| crystal | symmetry | functional | remark | result |
|---|---|---|---|---|
| C14 MoBe₂ | - | r2SCAN | metallic, and in good metals electrons carry most of the heat | κe (Wiedemann–Franz, 300 K) 30 W m⁻¹ K⁻¹; Pugh's ratio B/G 1.26; P-wave velocity VP 8.33 km/s; transverse wave speed cT 5.17 km/s; average acoustic velocity 5.70 km/s; Debye temperature θD 778 K; theoretical minimum κL 2.2 W m⁻¹ K⁻¹ |
| LaY₂Mg₆ | P6/mmm, no. 191 | r2SCAN | - | interband imaginary permittivity ε″ at 0.5 eV 67; interband imaginary permittivity ε″ at 0.75 eV 57; interband imaginary permittivity ε″ at 1 eV 45; interband imaginary permittivity ε″ at 1.25 eV 28; interband imaginary permittivity ε″ at 1.5 eV 21; interband imaginary permittivity ε″ at 2 eV 16 |
| La₅Ag₄Au | P4/mmm, no. 123 | r2SCAN | - | electronic density of states N(EF) with SO coupling 0.76 per eV per atom |
| YMg₁₄Mn | P-6m2, no. 187 | r2SCAN | - | ΔEf 0.03 eV per atom |
| Ni₄RhZn₅ | P4/mmm, no. 123 | r2SCAN | - | interband imaginary permittivity ε″ at 0.5 eV 57; interband imaginary permittivity ε″ at 0.75 eV 42; interband imaginary permittivity ε″ at 1 eV 32; interband imaginary permittivity ε″ at 1.25 eV 24; interband imaginary permittivity ε″ at 1.5 eV 21; interband imaginary permittivity ε″ at 2 eV 15 |
| Mg₂CuIn₃ | Cmcm, no. 63 | r2SCAN | - | interband imaginary permittivity ε″ at 3 eV 7.6; interband imaginary permittivity ε″ at 5 eV 2.2 |
| Cu₆ZnSn | P-6m2, no. 187 | r2SCAN | - | average net Bader charge per Cu atom -0.08 e; average net Bader charge per Zn atom 0.23 e; average net Bader charge per Sn atom 0.27 e |
| PbSnVCl₆ | P-31c, no. 163 | r²SCAN+U+rVV10 | - | minimum V–Cl interatomic distance 2.51 angstrom; minimum Sn–Cl interatomic distance 2.85 angstrom; minimum Pb–Cl interatomic distance 2.87 angstrom |
| SrCr₂P₂ | I4/mmm, no. 139 | r2SCAN | metallic, and in good metals electrons carry most of the heat | Pugh's ratio B/G 1.68; P-wave velocity VP 5.10 km/s; transverse wave speed cT 2.94 km/s; average acoustic velocity 3.26 km/s; Debye temperature θD 365 K; theoretical minimum κL 0.86 W m⁻¹ K⁻¹ |
| NaPuMoO₄(SO₄) | I-4, no. 82 | r²SCAN+U | - | principal EFG component Vzz at the Na site 0.29 ×10²¹ V/m²; Na-site field-gradient asymmetry parameter 0.25; modulus of the sodium nuclear quadrupole coupling e²Qq/h 0.740 MHz; highest pure quadrupole resonance frequency of sodium 0.374 MHz; principal EFG component Vzz at the Mo site 5.55 ×10²¹ V/m²; Mo-site field-gradient asymmetry parameter 0.16 |
| BaSr₃Pt | I4mm, no. 107 | r²SCAN+rVV10 | - | volume-normalised absorption cross-section of a small spherical particle in water over 400–700 nm 48 μm²/μm³; volume-normalised absorption cross-section of a small spherical particle in water over 700–1350 nm 7.3 μm²/μm³ |
| TlBeF₃ | Pnma, no. 62 | r²SCAN shifted to the HSE06 gap | - | RI at 589 nm (along a) 1.67; refractive index along the b axis at 589 nm 1.65; RI at 589 nm (along c) 1.72 |